First-principles data

At the PET-OMAD-S (machine-learned potential) level, cubic Zn2YAl [Fm-3m, no. 225] shows a ΔEf of -0.33 eV atom⁻¹.
According to r2SCAN, cubic AlRuNbMg [F-43m, no. 216] (remark: doubtful) has a hole conductivity effective mass (directional harmonic mean) of 0.352 m₀.
At the r2SCAN level, NbMoCr2N2 [P4mm] (-1% biaxial strain in the (001) plane) shows a lattice constant a of 2.953 Å, a cell length c of 7.346 Å, a theoretical density of 8.320 g/cm³, an average distance from each atom to its closest neighbor of 2.060 Å, a smallest first-neighbour distance of nitrogen of 1.988 Å and a maximum first-shell N–neighbour separation r_max of 2.329 Å.
According to BLYP, tetragonal GaZr4B [P4/mcc, no. 124] (at the lattice parameters of Ta4GaB) (remark: doubtful: the average over energy may be far from the value at the Fermi level itself, and can even change the other way) has a near-Fermi-level density of states (DOS, window half-width ≈ 0.4 eV) of 0.833 states/eV per atom.